Computed values

silicon (Fd$\bar{3}$m, #227), B interstitial at the perfect screw dislocation, Burgers vector 1/2⟨110⟩, line along ⟨110⟩, core structure: glide set, reconstructed with a double period, one defect per 15.4 Å of line by HSE06 on r²SCAN geometries (remark: not checked against measurements) -> most stable charge state at the dislocation core with the Fermi level at mid-gap -1 e, ground-state charge of the defect in bulk material away from the dislocation, E$_{F}$ at the middle of the band gap 1 e, (+1/-1) transition level above the bulk valence band maximum for the defect at the dislocation core 0.31 eV, charge transition level ε(+1/-1) in the bulk, relative to the VBM 0.89 eV
interstitially incorporated Mg in amorphous Al$_{2}$SiO$_{5}$, E$_{F}$ = E$_{CBM}$ − E$_{g}$/2 by DD-PBE0 on r²SCAN geometries (remark: not checked against measurements; a learned potential made the glass) -> energetically favored charge state 2 e
an extra Cu atom in amorphous SiO2, Fermi level at mid-gap by r²SCAN+rVV10 on r²SCAN geometries (remark: not checked against measurements; a learned potential made the glass) -> energetically favored charge state 1 e
an extra Zn atom in organosilicate glass (SiCOH) with CH2 as a quarter of its bridges, Fermi level at mid-gap by r²SCAN+rVV10 on r²SCAN geometries (remark: not checked against measurements; the glass is a bond-switching model; no lower charge was tried) -> energetically favored charge state 0.00 e
an extra Ca atom in amorphous Al2O3, Fermi level at mid-gap by DD-PBE0 on r²SCAN geometries (remark: not checked against measurements; a learned potential made the glass) -> energetically favored charge state 2 e
interstitially incorporated Cd in amorphous Al$_{2}$O$_{3}$, E$_{F}$ = E$_{CBM}$ − E$_{g}$/2 by r²SCAN (remark: not checked against measurements; a learned potential made the glass) -> energetically favored charge state 2 e
gallium(III) nitride (P6$_{3}$mc, #186), Si substituting for Ga at a mixed (a+c) threading dislocation, 1/3⟨11-23⟩(1$\bar{1}$00) slip system, dislocation line along [0001], lowest-energy core configuration found, 1 defect per 10.4 Å of dislocation length by HSE06 on r²SCAN geometries (remark: not checked against measurements) -> most stable charge state at the dislocation core with the Fermi level at mid-gap 1 e, ground-state charge of the defect in bulk material away from the dislocation, E$_{F}$ at the middle of the band gap 1 e, (+1/-1) transition level above the bulk valence band maximum for the defect at the dislocation core 2.48 eV
interstitial La in organosilicate glass (SiCOH) with a methyl-to-Si ratio of 1, E$_{F}$ = E$_{CBM}$ − E$_{g}$/2 by PBEsol on r²SCAN geometries (remark: not checked against measurements; the glass is a bond-switching model; a higher charge may be more stable) -> energetically favored charge state 1 e
interstitially incorporated Ru in amorphous Y$_{2}$Si$_{2}$O$_{7}$, E$_{F}$ = E$_{CBM}$ − E$_{g}$/2 by PBEsol on r²SCAN geometries (remark: not checked against measurements; a learned potential made the glass) -> energetically favored charge state 1 e
an extra Cu atom in amorphous HfAl2O5, Fermi level at mid-gap by HSE06 on r²SCAN geometries (remark: not checked against measurements; a learned potential made the glass) -> energetically favored charge state 1 e
an extra Mo atom in amorphous In2O3, Fermi level at mid-gap by DD-PBE0 on r²SCAN geometries (remark: not checked against measurements; a learned potential made the glass; the cell was lower at charge +5, which isn't counted) -> energetically favored charge state 6 e
single La interstitial in amorphous sp² BN, E$_{F}$ = E$_{CBM}$ − E$_{g}$/2 by HSE06 on r²SCAN geometries (remark: not checked against measurements; the glass is a bond-switching model) -> energetically favored charge state 1 e
SiC (P63mc), B on Si's site at the Si core of the basal 30° Shockley partial, 4H polytype, Burgers vector 1/3⟨1-100⟩, line along ⟨11-20⟩, glide plane (0001), core structure: glide set, with its core atoms paired along the line, one defect per 12.3 Å of line by HSE06 on r²SCAN geometries (remark: not checked against measurements) -> most stable charge state at the dislocation core with the Fermi level at mid-gap 1 e, ground-state charge of the defect in bulk material away from the dislocation, E$_{F}$ at the middle of the band gap -1 e, (+1/-1) transition level above the bulk valence band maximum for the defect at the dislocation core 1.82 eV, charge transition level ε(0/-1) in the bulk, relative to the VBM 0.15 eV
interstitially incorporated Cs in amorphous Al$_{2}$O$_{3}$, E$_{F}$ = E$_{CBM}$ − E$_{g}$/2 by r²SCAN (remark: not checked against measurements; a learned potential made the glass) -> energetically favored charge state 1 e
interstitial La in a-SiCN:H with 39 at.% H, E$_{F}$ = E$_{CBM}$ − E$_{g}$/2 by r²SCAN (remark: not checked against measurements; the glass is a bond-switching model) -> energetically favored charge state 1 e
interstitially incorporated Cu in amorphous LaAlO$_{3}$, E$_{F}$ = E$_{CBM}$ − E$_{g}$/2 by HSE06 on r²SCAN geometries (remark: not checked against measurements; a learned potential made the glass) -> energetically favored charge state 1 e
interstitially incorporated Zn in amorphous Al$_{2}$O$_{3}$, E$_{F}$ = E$_{CBM}$ − E$_{g}$/2 by PBEsol on r²SCAN geometries (remark: not checked against measurements; a learned potential made the glass) -> energetically favored charge state 2 e
interstitially incorporated V in amorphous SiO$_{2}$, E$_{F}$ = E$_{CBM}$ − E$_{g}$/2 by PBEsol on r²SCAN geometries (remark: not checked against measurements; a learned potential made the glass) -> energetically favored charge state 1 e
interstitially incorporated Cu in H-containing amorphous SiOCN (11% H), E$_{F}$ = E$_{CBM}$ − E$_{g}$/2 by HSE06 on r²SCAN geometries (remark: not checked against measurements; the glass is a bond-switching model) -> energetically favored charge state 1 e
interstitially incorporated Cu in amorphous TeO$_{2}$, E$_{F}$ = E$_{CBM}$ − E$_{g}$/2 by r²SCAN+rVV10 on r²SCAN geometries (remark: not checked against measurements; a learned potential made the glass) -> energetically favored charge state 1 e
interstitially incorporated Be in amorphous SiO$_{2}$, E$_{F}$ = E$_{CBM}$ − E$_{g}$/2 by r²SCAN (remark: not checked against measurements; a learned potential made the glass; no lower charge was tried) -> energetically favored charge state 0.00 e
single Li impurity atom in low-density glassy SiO$_{2}$, E$_{F}$ = E$_{CBM}$ − E$_{g}$/2 by r²SCAN (remark: not checked against measurements; the glass is a bond-switching model) -> energetically favored charge state 1 e
interstitially incorporated Mo in amorphous Nb$_{2}$O$_{5}$, E$_{F}$ = E$_{CBM}$ − E$_{g}$/2 by HSE06 on r²SCAN geometries (remark: not checked against measurements; a learned potential made the glass) -> energetically favored charge state 6 e
interstitially incorporated Ca in amorphous Si$_{3}$N$_{4}$, E$_{F}$ = E$_{CBM}$ − E$_{g}$/2 by HSE06 on r²SCAN geometries (remark: not checked against measurements; a learned potential made the glass; no lower charge was tried; the guest binds to a flaw of the glass in some cells) -> energetically favored charge state 0.00 e